Relaxed structures from a DFT study of N2H4 adsorbed on hydroxylated bixbyite In2O3(111), with 3.4 bridging OH per nm²

They can include metastable forms and reference structures, such as a clean host or a free molecule. Learned potentials proposed many of the starting structures, and made any amorphous part.

A slab (H16In48N2O78), relaxed in r2SCAN+rVV10 with the first 49 atoms held:
144
Lattice="14.3236 0 0 -7.1618 12.4046 0 0 0 28" pbc="T T F"
H 4.276 0.312 5.001
H 11.913 3.546 5
H 5.291 8.563 5
H 0.086 6.326 5.257
H -1.729 9.163 5.256
H 1.632 9.319 5.257
O 4.125 0.157 5.938
O 12.12 3.493 5.937
O 5.232 8.755 5.94
O -0.043 6.332 6.211
O 1.694 9.202 6.211
O -1.659 9.272 6.21
O 3.449 5.996 6.622
O -3.696 6.417 6.621
O 0.241 12.394 6.621
O 8.838 3.029 6.812
O 5.363 3.233 6.812
O 7.277 6.14 6.812
O 10.528 0.131 6.859
O 2.008 3.218 6.858
O 8.942 9.053 6.859
In -1.904 5.331 7.169
In 3.492 8.091 7.17
In -1.595 11.385 7.169
In 3.666 1.933 7.328
In 7.031 1.986 7.265
In 10.812 2.209 7.328
In 9.084 5.096 7.264
In 5.364 5.319 7.264
In 7 8.26 7.328
In -0.003 8.269 7.389
In 1.7 5.216 7.525
In -3.497 8.32 7.525
In 1.79 11.269 7.525
In 0.347 2.245 7.673
In -5.394 10.978 7.673
In 5.04 11.583 7.672
O 1.87 0.644 7.817
O 12.826 1.298 7.816
O 6.782 10.46 7.818
O -0.257 4.351 8.133
O 3.517 10.007 8.134
O -3.268 10.448 8.133
O 5.279 0.783 8.196
O 11.002 4.181 8.196
O 5.197 7.437 8.195
O -1.653 7.294 8.305
O 1.667 7.327 8.305
O -0.021 10.185 8.306
O 7.309 2.244 9.327
O 5.436 4.942 9.326
O 8.691 5.197 9.315
O 10.551 1.836 9.527
O 3.479 2.337 9.527
O 7.443 8.216 9.522
O 1.935 4.879 9.692
O -3.912 8.286 9.691
O 1.962 11.647 9.689
O 5.27 11.65 9.848
O 0.293 2.03 9.855
O -5.55 11.134 9.855
In 2.055 0.87 10.172
In 5.412 1.278 10.206
In 12.543 1.349 10.171
In 10.487 4.022 10.193
In 5.553 7.072 10.203
In 6.893 10.184 10.167
In -0.007 4.155 10.336
In -3.562 10.328 10.333
In 3.582 10.342 10.305
In 7.147 4.129 10.362
In 8.893 6.978 10.44
In 8.753 1.195 10.46
In 3.809 4.214 10.459
In 1.771 6.921 10.459
In -2.071 7.388 10.453
In 0.267 10.492 10.454
O -0.296 6.256 10.793
O 1.903 9.029 10.754
O -1.591 9.549 10.791
O -1.937 3.384 10.952
O 5.198 9.039 10.954
O -3.267 12.382 10.958
O 6.88 0.056 11.13
O 10.791 5.902 11.081
O 3.76 6.425 11.129
O 5.592 3.037 11.379
O 8.873 3.322 11.376
O 6.979 6.028 11.371
O 12.651 0.944 12.32
O 1.656 0.983 12.32
O 7.192 10.481 12.313
O 9.133 0.846 12.464
O 0.25 3.987 12.531
O 3.32 4.071 12.462
O 8.998 7.482 12.452
O -3.852 10.19 12.536
O 3.624 10.672 12.487
O -1.993 7.588 12.66
O 1.501 6.989 12.792
O 0.405 10.213 12.805
In 2.144 9.091 12.912
In -0.396 6.11 13.018
In -1.714 9.659 13.008
In -1.698 3.066 13.113
In 5.377 9.417 13.115
In -3.655 12.348 13.119
In 0.005 0.002 13.212
In 10.61 6.288 13.25
In 7.333 0.011 13.322
In 3.489 6.056 13.313
In 8.956 2.946 13.445
In 5.229 3.162 13.448
In 7.256 6.287 13.438
In 8.763 9.293 13.448
In 10.838 0.18 13.463
In 1.881 2.948 13.467
O -2.054 5.048 13.784
O 3.798 8.146 13.784
O -1.766 11.636 13.777
O 7.049 2.124 13.903
O 8.923 5.042 13.892
O 5.452 5.235 13.902
O 10.885 2.267 14.049
O 3.665 1.85 14.06
O 6.929 8.303 14.063
O 0.033 1.937 14.413
O -5.504 11.396 14.413
O 5.47 11.457 14.405
O 2.192 4.802 14.749
O 1.937 11.919 14.733
O -4.133 8.019 14.793
N -0.441 7.501 15.135
H 0.502 7.877 15.158
H -2.338 8.235 15.188
N -1.372 8.607 15.151
H -0.101 1.942 15.366
H 5.534 11.33 15.357
H -5.443 11.514 15.366
H 9.705 7.668 15.549
H 2.606 4.645 15.604
H 1.883 12.274 15.625
H -0.557 6.922 15.964
H -1.221 9.199 15.964

A slab (H16In48N2O78), relaxed in r2SCAN+rVV10 with the first 49 atoms held:
144
Lattice="14.3236 0 0 -7.1618 12.4046 0 0 0 28" pbc="T T F"
H 4.276 0.312 5.001
H 11.913 3.546 5
H 5.291 8.563 5
H 0.086 6.326 5.257
H -1.729 9.163 5.256
H 1.632 9.319 5.257
O 4.125 0.157 5.938
O 12.12 3.493 5.937
O 5.232 8.755 5.94
O -0.043 6.332 6.211
O 1.694 9.202 6.211
O -1.659 9.272 6.21
O 3.449 5.996 6.622
O -3.696 6.417 6.621
O 0.241 12.394 6.621
O 8.838 3.029 6.812
O 5.363 3.233 6.812
O 7.277 6.14 6.812
O 10.528 0.131 6.859
O 2.008 3.218 6.858
O 8.942 9.053 6.859
In -1.904 5.331 7.169
In 3.492 8.091 7.17
In -1.595 11.385 7.169
In 3.666 1.933 7.328
In 7.031 1.986 7.265
In 10.812 2.209 7.328
In 9.084 5.096 7.264
In 5.364 5.319 7.264
In 7 8.26 7.328
In -0.003 8.269 7.389
In 1.7 5.216 7.525
In -3.497 8.32 7.525
In 1.79 11.269 7.525
In 0.347 2.245 7.673
In -5.394 10.978 7.673
In 5.04 11.583 7.672
O 1.87 0.644 7.817
O 12.826 1.298 7.816
O 6.782 10.46 7.818
O -0.257 4.351 8.133
O 3.517 10.007 8.134
O -3.268 10.448 8.133
O 5.279 0.783 8.196
O 11.002 4.181 8.196
O 5.197 7.437 8.195
O -1.653 7.294 8.305
O 1.667 7.327 8.305
O -0.021 10.185 8.306
O 7.314 2.272 9.317
O 5.448 4.948 9.326
O 8.719 5.221 9.325
O 10.553 1.847 9.52
O 3.474 2.343 9.528
O 7.443 8.22 9.526
O 1.94 4.879 9.69
O -3.909 8.285 9.691
O 1.964 11.645 9.691
O 0.289 2.012 9.85
O -5.553 11.133 9.856
O 5.254 11.641 9.854
In 2.056 0.865 10.174
In 5.4 1.304 10.195
In 12.532 1.339 10.169
In 10.506 4.055 10.203
In 5.561 7.075 10.204
In 6.885 10.187 10.172
In 0 4.128 10.307
In -3.564 10.33 10.333
In 3.562 10.323 10.329
In 8.757 1.209 10.438
In 7.161 4.146 10.361
In 3.817 4.222 10.459
In 1.785 6.925 10.458
In 8.902 6.994 10.458
In -2.06 7.402 10.455
In 0.267 10.497 10.454
O -0.3 6.239 10.754
O 1.899 9.008 10.791
O -1.602 9.527 10.791
O -1.935 3.379 10.953
O 5.192 9.039 10.957
O -3.263 12.386 10.958
O 6.874 0.098 11.087
O 10.839 5.932 11.128
O 3.768 6.415 11.127
O 5.599 3.054 11.374
O 8.889 3.344 11.371
O 6.991 6.039 11.378
O 12.639 0.932 12.317
O 1.654 0.973 12.322
O 7.183 10.476 12.32
O 9.145 0.87 12.445
O 0.264 3.929 12.49
O 3.327 4.066 12.464
O 9.021 7.49 12.46
O -3.841 10.192 12.529
O 3.592 10.646 12.528
O 0.39 10.317 12.672
O 1.48 6.941 12.8
O -1.87 7.602 12.784
In -0.371 6.006 12.916
In 2.065 9.084 13.006
In -1.695 9.668 13.012
In -1.7 3.035 13.114
In 5.356 9.393 13.117
In -3.655 12.335 13.12
In 7.158 12.397 13.211
In 7.315 0.06 13.251
In 3.506 6.048 13.312
In 10.653 6.35 13.316
In 8.976 2.97 13.437
In 5.235 3.17 13.443
In 7.282 6.291 13.447
In 10.818 0.162 13.461
In 1.895 2.927 13.462
In 8.766 9.298 13.466
O -2.016 5.036 13.777
O 3.79 8.116 13.781
O -1.758 11.632 13.804
O 7.063 2.145 13.889
O 8.963 5.059 13.901
O 5.473 5.233 13.901
O 3.682 1.839 14.05
O 10.884 2.249 14.066
O 6.923 8.301 14.058
O 0.027 1.935 14.407
O -5.503 11.405 14.413
O 5.458 11.466 14.413
O 2.19 4.78 14.74
O -4.116 8.105 14.737
O 1.85 11.937 14.763
N 1.01 8.82 15.138
H 0.961 7.806 15.195
N -0.325 9.362 15.216
H -0.22 10.375 15.198
H -0.115 1.944 15.359
H 5.532 11.351 15.366
H -5.434 11.516 15.366
H 8.953 0.09 15.546
H 2.562 4.627 15.614
H -4.42 7.846 15.613
H 1.597 9.159 15.898
H -0.761 9.114 16.102

A slab (H16In48N2O78), relaxed in r2SCAN+rVV10 with the first 49 atoms held:
144
Lattice="14.3236 0 0 -7.1618 12.4046 0 0 0 28" pbc="T T F"
H 4.276 0.312 5.001
H 11.913 3.546 5
H 5.291 8.563 5
H 0.086 6.326 5.257
H -1.729 9.163 5.256
H 1.632 9.319 5.257
O 4.125 0.157 5.938
O 12.12 3.493 5.937
O 5.232 8.755 5.94
O -0.043 6.332 6.211
O 1.694 9.202 6.211
O -1.659 9.272 6.21
O 3.449 5.996 6.622
O -3.696 6.417 6.621
O 0.241 12.394 6.621
O 8.838 3.029 6.812
O 5.363 3.233 6.812
O 7.277 6.14 6.812
O 10.528 0.131 6.859
O 2.008 3.218 6.858
O 8.942 9.053 6.859
In -1.904 5.331 7.169
In 3.492 8.091 7.17
In -1.595 11.385 7.169
In 3.666 1.933 7.328
In 7.031 1.986 7.265
In 10.812 2.209 7.328
In 9.084 5.096 7.264
In 5.364 5.319 7.264
In 7 8.26 7.328
In -0.003 8.269 7.389
In 1.7 5.216 7.525
In -3.497 8.32 7.525
In 1.79 11.269 7.525
In 0.347 2.245 7.673
In -5.394 10.978 7.673
In 5.04 11.583 7.672
O 1.87 0.644 7.817
O 12.826 1.298 7.816
O 6.782 10.46 7.818
O -0.257 4.351 8.133
O 3.517 10.007 8.134
O -3.268 10.448 8.133
O 5.279 0.783 8.196
O 11.002 4.181 8.196
O 5.197 7.437 8.195
O -1.653 7.294 8.305
O 1.667 7.327 8.305
O -0.021 10.185 8.306
O 7.317 2.257 9.322
O 5.457 4.942 9.324
O 8.725 5.216 9.329
O 10.552 1.845 9.522
O 3.478 2.344 9.523
O 7.448 8.218 9.525
O 1.939 4.881 9.688
O -3.906 8.279 9.689
O 1.963 11.641 9.695
O 0.29 2.019 9.847
O -5.562 11.14 9.848
O 5.251 11.644 9.853
In 2.055 0.872 10.168
In 5.408 1.292 10.199
In 12.534 1.344 10.164
In 10.506 4.054 10.205
In 5.566 7.071 10.203
In 6.883 10.188 10.162
In 0.001 4.138 10.311
In -3.582 10.333 10.308
In 3.562 10.326 10.337
In 8.759 1.201 10.45
In 7.164 4.139 10.365
In 3.82 4.218 10.453
In 1.792 6.928 10.46
In 8.905 6.991 10.463
In -2.053 7.394 10.453
In 0.274 10.487 10.466
O -0.293 6.249 10.774
O 1.893 9.019 10.81
O -1.608 9.53 10.761
O -1.934 3.384 10.947
O 5.193 9.041 10.941
O -3.267 12.385 10.947
O 6.871 0.069 11.108
O 10.851 5.934 11.135
O 3.773 6.406 11.114
O 5.606 3.042 11.375
O 8.891 3.33 11.372
O 6.999 6.038 11.377
O 12.645 0.938 12.31
O 1.647 0.976 12.313
O 7.185 10.48 12.311
O 9.136 0.84 12.453
O 0.267 3.935 12.487
O 3.332 4.051 12.455
O 9.033 7.486 12.464
O -3.877 10.198 12.488
O 3.596 10.638 12.546
O 1.51 6.95 12.79
O -1.843 7.633 12.818
O 0.357 10.267 12.76
In -1.759 9.706 12.934
In -0.335 6.024 12.952
In 2.087 9.047 13.035
In -1.691 3.054 13.107
In 5.383 9.397 13.097
In -3.679 12.342 13.109
In 7.159 12.401 13.209
In 7.308 0.029 13.285
In 3.524 6.021 13.308
In -3.658 6.353 13.326
In 8.97 2.962 13.439
In 5.238 3.152 13.448
In 10.842 0.178 13.45
In 1.895 2.926 13.466
In 7.291 6.286 13.451
In 8.764 9.294 13.468
O 3.873 8.071 13.734
O -1.997 5.056 13.776
O -1.792 11.623 13.785
O 7.065 2.12 13.896
O 8.972 5.052 13.893
O 5.492 5.211 13.89
O 3.679 1.832 14.044
O 10.892 2.267 14.042
O 6.937 8.3 14.058
O 0.027 1.937 14.404
O -5.496 11.405 14.403
O 5.473 11.474 14.413
O 2.19 4.769 14.683
O -4.098 8.124 14.71
O 1.925 12.065 14.832
N 1.596 9.329 15.266
H 1.686 10.359 15.329
H -0.112 1.945 15.357
H 5.553 11.374 15.367
H -5.413 11.523 15.355
H 9.013 0.3 15.55
H 0.637 9.078 15.481
H 2.294 4.797 15.638
H -4.276 7.944 15.637
H 3.279 8.36 15.607
N 2.466 8.619 16.171
H 2.765 9.258 16.9

A slab (H16In48N2O78), relaxed in r2SCAN+rVV10 with the first 49 atoms held:
144
Lattice="14.3236 0 0 -7.1618 12.4046 0 0 0 28" pbc="T T F"
H 4.276 0.312 5.001
H 11.913 3.546 5
H 5.291 8.563 5
H 0.086 6.326 5.257
H -1.729 9.163 5.256
H 1.632 9.319 5.257
O 4.125 0.157 5.938
O 12.12 3.493 5.937
O 5.232 8.755 5.94
O -0.043 6.332 6.211
O 1.694 9.202 6.211
O -1.659 9.272 6.21
O 3.449 5.996 6.622
O -3.696 6.417 6.621
O 0.241 12.394 6.621
O 8.838 3.029 6.812
O 5.363 3.233 6.812
O 7.277 6.14 6.812
O 10.528 0.131 6.859
O 2.008 3.218 6.858
O 8.942 9.053 6.859
In -1.904 5.331 7.169
In 3.492 8.091 7.17
In -1.595 11.385 7.169
In 3.666 1.933 7.328
In 7.031 1.986 7.265
In 10.812 2.209 7.328
In 9.084 5.096 7.264
In 5.364 5.319 7.264
In 7 8.26 7.328
In -0.003 8.269 7.389
In 1.7 5.216 7.525
In -3.497 8.32 7.525
In 1.79 11.269 7.525
In 0.347 2.245 7.673
In -5.394 10.978 7.673
In 5.04 11.583 7.672
O 1.87 0.644 7.817
O 12.826 1.298 7.816
O 6.782 10.46 7.818
O -0.257 4.351 8.133
O 3.517 10.007 8.134
O -3.268 10.448 8.133
O 5.279 0.783 8.196
O 11.002 4.181 8.196
O 5.197 7.437 8.195
O -1.653 7.294 8.305
O 1.667 7.327 8.305
O -0.021 10.185 8.306
O 7.315 2.244 9.33
O 5.447 4.944 9.33
O 8.718 5.21 9.329
O 10.546 1.846 9.522
O 3.48 2.341 9.527
O 7.447 8.217 9.527
O 1.945 4.884 9.687
O -3.908 8.279 9.69
O 1.96 11.644 9.693
O 0.292 2.024 9.844
O -5.562 11.138 9.85
O 5.26 11.643 9.844
In 2.055 0.873 10.173
In 5.415 1.28 10.207
In 12.534 1.349 10.151
In 10.5 4.052 10.205
In 5.561 7.07 10.207
In 6.883 10.184 10.177
In 0.005 4.144 10.307
In -3.584 10.332 10.313
In 3.577 10.328 10.311
In 7.159 4.132 10.367
In 8.762 1.197 10.466
In 3.817 4.214 10.468
In 1.786 6.926 10.455
In 8.9 6.988 10.463
In -2.06 7.394 10.453
In 0.267 10.487 10.456
O -0.293 6.258 10.77
O 1.889 9.024 10.772
O -1.606 9.531 10.775
O -1.931 3.397 10.935
O 5.194 9.032 10.956
O -3.264 12.381 10.95
O 6.882 0.051 11.138
O 10.84 5.933 11.133
O 3.763 6.421 11.136
O 5.6 3.038 11.378
O 8.891 3.329 11.382
O 6.994 6.029 11.377
O 1.645 0.977 12.311
O 12.625 0.955 12.275
O 7.167 10.489 12.324
O 9.144 0.857 12.475
O 0.28 3.963 12.474
O 3.324 4.064 12.471
O 9.019 7.482 12.467
O -3.885 10.193 12.49
O 3.604 10.648 12.485
O 1.488 6.98 12.807
O -1.867 7.62 12.813
O 0.366 10.203 12.806
In -0.35 6.031 12.95
In 2.107 9.084 12.952
In -1.772 9.688 12.953
In -1.669 3.046 13.084
In 5.358 9.414 13.131
In -3.685 12.34 13.114
In 14.299 0.016 13.216
In 7.326 0.005 13.328
In 3.497 6.049 13.329
In 10.652 6.344 13.325
In 10.85 0.158 13.445
In 7.283 6.281 13.449
In 1.881 2.927 13.479
In 8.968 2.944 13.453
In 5.229 3.159 13.45
In 8.743 9.299 13.465
O -2.007 5.041 13.772
O 3.78 8.137 13.785
O -1.789 11.612 13.777
O 7.053 2.118 13.896
O 8.963 5.04 13.902
O 5.47 5.229 13.896
O 3.672 1.833 14.049
O 6.911 8.292 14.045
O 10.911 2.259 14.091
O 0.008 1.951 14.364
O -5.497 11.408 14.397
O 5.444 11.517 14.394
O 2.174 4.784 14.704
O -4.118 8.122 14.706
O 1.921 11.908 14.688
H -0.36 1.955 15.278
H -5.434 11.53 15.35
H 5.428 11.718 15.354
H 2.372 4.737 15.644
H -4.277 7.959 15.64
H 1.851 11.948 15.644
H 11.813 1.996 15.754
N 12.512 1.825 16.493
N 12.369 0.46 16.931
H 12.317 2.476 17.25
H 13.158 0.249 17.532
H 11.529 0.335 17.492
